DFT results

Formula & Symmetry & System & Method & Remark & Work function [eV] \\
\hline
SnPdSe$_{3}$ & #11 & 2D slab, 1 ML & rVV10 & - & 5.28 \\
HgCa & - & slab model of the (110) surface, approx. thickness 10 Å, Zn instead of the outermost Hg & DFT-PBEsol & - & 3.13 \\
damiaoite (In$_{2}$Pt) & - & (311) surface plane, film 5.8 angstroms in thickness & DFT-HSE06 & - & 4.31 \\
PtCo$_{2}$Si$_{2}$ & - & slab model of the (100) surface, thickness t ≈ 13 Å (ordered-cell indices) & rev-vdW-DF2 & - & 5.09 \\
AuMg$_{2}$Ba & #63 & (001) surface plane, film 4.2 angstroms in thickness & DFT-PBEsol & - & 3.03 \\
NiAu2 & C2/m & (001) surface, 6.7 Å film & DFT (LDA) & - & 5.10 \\
GaCuPt$_{2}$Sr & #119 & (100) surface plane, film 6.3 angstroms in thickness & HISS & doubtful & 3.66 \\
Mn$_{2}$YGeSi & - & slab model of the (100) surface, approx. thickness 8 Å, Cr instead of the outermost Mn & DFT-HSE06 & doubtful & 4.15 \\
ZnSrBa$_{2}$ & #99 & (110) surface plane, film 8.5 angstroms in thickness & vdW-DF2 & - & 2.81 \\
ScYGe$_{2}$ & #26 & (010) surface plane, film 11.1 angstroms in thickness & SOGGA & - & 3.44 \\
AlRh$_{8}$ & #139 & (110) surface plane, film 5.7 angstroms in thickness & DFT-PBEsol & - & 4.97 \\
Al$_{3}$Ga$_{2}$CuY$_{3}$ & #189 & (10-10) surface plane, film 12.0 angstroms in thickness & DFT-PBEsol & - & 3.34 \\
InTa$_{3}$ & - & slab model of the (110) surface, approx. thickness 7 Å, Mg instead of the outermost In & DFT-r2SCAN & - & 4.72 \\
VTi & #129 & (001) surface plane, film 12.9 angstroms in thickness & HISS & - & 3.31 \\
MgNi2In4 & R-3m & (10-11) surface, 11.1 Å film & HSE12s & - & 3.86 \\
Al$_{2}$Ba$_{3}$GeSi & #44 & (010) surface plane, film 12.5 angstroms in thickness & DFT (LDA) & - & 2.11 \\
Nb$_{3}$CN$_{2}$ & #71 & (001) surface plane, film 18.8 angstroms in thickness & DFT-PBEsol & - & 3.51 \\
WNb & - & slab model of the (111) surface, approx. thickness 7 Å, V instead of the outermost Nb & AM05 & - & 3.40 \\
Al$_{2}$GaPdLa & #44 & (100) surface plane, film 8.6 angstroms in thickness & DFT (LDA) & - & 4.05 \\
Ag$_{3}$Pt & #166 & (11-20) surface plane, film 8.4 angstroms in thickness & mBEEF & - & 4.31 \\
Ir$_{3}$Ru & #166 & (11-20) surface plane, film 6.7 angstroms in thickness & DFT-r2SCAN & - & 4.57 \\
NiPtO$_{2}$ & - & slab model of the (11-20) surface, slab thickness of about 7 Å, indexed in the ordered cell, Ni atoms nearest the surface replaced with Hg & DFT-HSE06 & doubtful: the cells may be in different spin or electronic states, so their differences needn't come from the stated change & 4.11 \\
Zn$_{2}$AgY$_{3}$Mg$_{3}$ & #189 & (10-10) surface plane, film 6.5 angstroms in thickness & DFT-r2SCAN & - & 2.98 \\
copper(II) molybdate & #63 & (110) surface plane, film 14.4 angstroms in thickness & DFT-PBEsol & - & 5.01 \\